First-principles data

[r2SCAN] La2MoO6 [#14], V_La^0, 36-atom cell, chemical potentials of the pure elements: formation energy = 12.53 eV
[SevenNet-l3i5 (machine-learned potential)] K3Na2I5 [Immm]: average volume per atom = 41.8 Å³ per atom
[DD-r2SCANH] GeS2 [I-42d], Bi substituting for S, 1 in 20: calculated largest E_g near the Fermi energy = 2.123 eV, calculated energy gap between occupied and unoccupied states = 2.123 eV, M_tot per cell = 1 μB, highest spin magnetic moment among all atomic sites = 0.384 μB; vs observed: undoped GeS2 (amorphous): optical gap = 3.07 eV (298 K, Tauc gap)
[PBEsol] ScZr4Ru5(110) slab [#123], film 9.1 angstroms in thickness: surface energy γ = 2.40 J/m2
[PBEsol] LiScTl2F6 [#225], Tl_i^0, 40-atom cell, chemical potentials of the pure elements: formation energy = 4.49 eV
[PBEsol+DMFT] rhombohedral perovskite LaCuO3, Y_La, 1 out of 8: maximum long-time d-shell magnetic moment in the paramagnetic phase = 0.111 μB, maximum equal-time d-shell moment = 0.941 μB
[rev-vdW-DF2] Ni5SiSe2 [I4/mmm]: average volume per atom = 14.1 Å³ per atom
[HSE06] NaZr2TiF11 [#12], O_i^0, 30-atom cell, chemical potentials of the pure elements (remark: doubtful: it includes the strain energy of another functional's geometry): formation energy = -4.55 eV
[r2SCAN] Rh8Al [#139]: D(E) averaged from about 0.2 eV below to about 0.2 eV above E_F = 1.431 states/eV per atom
[TASK] Bi3Te2Se2 [C2/m]: D(E) averaged from about 0.2 eV below to about 0.2 eV above E_F = 0.327 states/eV per atom
[HSE06] Nb3Au [#223], Ir_Nb, 1 out of 24: D(E) averaged from about 0.4 eV below to about 0.4 eV above E_F = 0.901 states/eV per atom
[r2SCAN+D3(BJ)] SrHfO3 [Cmcm], Ag substituting for Sr (4-fold site), 1 in 8: M_tot per cell = 1 μB, highest spin magnetic moment among all atomic sites = 0.337 μB
[HSE06] SnGe5Si2 [#82]: calculated largest E_g near the Fermi energy = 0.782 eV, calculated energy gap between occupied and unoccupied states = 0.782 eV
[r2SCAN] Sc5GeS4, (110) film, about 12 Å thick ({210} on the underlying cubic axes): electron work function = 2.56 eV
[r2SCAN] 5H-CaAlSi [#187], Zr_Ca (site 3 of 3), 1 out of 15: lattice parameter along the a axis = 4.183 Å, lattice constant c = 21.51 Å, mean dopant–neighbour distance over the 12 closest atoms = 3.112 Å, volumetric strain based on volume per atom = -2.109 %
[r2SCAN] Ga3AlAs4 [#115], Ge_As (next to 2 Al and 2 Ga), 1 out of 16 (remark: doubtful): energy of substitution = 1.72 eV